Computed values

| compound | case | functional | remark | Si-Cl bond length in the transition state (breaking bond) [angstrom] | rigid-slab imaginary frequency at the first-order saddle point, given as a positive number [cm⁻¹] | net Bader charge of the adsorbate at the transition state [e] | ΔZPE‡ (forward) [eV] |
|---|---|---|---|---|---|---|---|
| the reaction SiH2Cl2* → SiH2Cl* + Cl* on Si-terminated TaSi2(10-12) precovered with 15.7 F per nm² | 1.53 nm² cell | rev-vdW-DF2 | the layer has a lower arrangement that the search missed; the surface itself rearranges; counts from the reactant's rearranged layer; the top may be too high, as its layer is in a higher form than the reactant's; the search may have missed a lower arrangement of the layer; may include a further rebuilding of the surface | 2.23 | 158 | -0.10 | -0.03 |
| SiCl4* → SiCl3* + Cl* on Si-terminated tetragonal WSi2(112) with 4.8 Cl/nm² preadsorbed | cell cross-section 1.24 nm^2 | rev-vdW-DF2 | the barrier may be too high, as the path starts above the reactants' lowest state; the surface itself rearranges; the layer rearranges into a higher form than its reference, and a lower one may exist | 2.25 | 30 | -0.40 | -0.03 |
| Si2Cl6* → SiCl2SiCl3* + Cl* on Si-terminated C54-TiSi2(111) with preadsorbed CH3CH(CH3)O at 3.7 nm⁻² | cell cross-section 1.36 nm^2 | rev-vdW-DF2 | the surface itself rearranges; the barrier may be too low, as DFT didn't follow the whole path | 2.73 | 114 | -0.79 | -0.05 |
| elementary step SiClF* → SiF* + Cl* at the Co/Si-terminated (110) surface of CoSi2 | - | rev-vdW-DF2 | - | 2.63 | 102 | -0.34 | -0.03 |
| adsorbed SiH3Cl → adsorbed SiH3 + adsorbed Cl on Ni/Si-terminated NiSi(111) bearing 0.6 iPr-dad ligands per nm² | 1.54 nm² cell, iPr-dad: 1,4-diisopropyl-1,4-diazabutadiene | rev-vdW-DF2 | the saddle is mainly another motion than the bond's breaking; further bonds break past the saddle | 2.12 | 35 | -0.10 | -0.01 |
| Cl loss from SiH2Cl2* to give SiH2Cl* and Cl* on the Si-terminated (110) facet of Mo3Si already carrying 14.8 F adatoms per nm² | cell cross-section 1.35 nm^2 | rev-vdW-DF2 | the layer has a lower arrangement that the search missed; the surface itself rearranges; counts from the reactant's rearranged layer; the top may be too high, as its layer is in a higher form than the reactant's; may include a further rebuilding of the surface | 2.42 | 232 | -0.07 | -0.03 |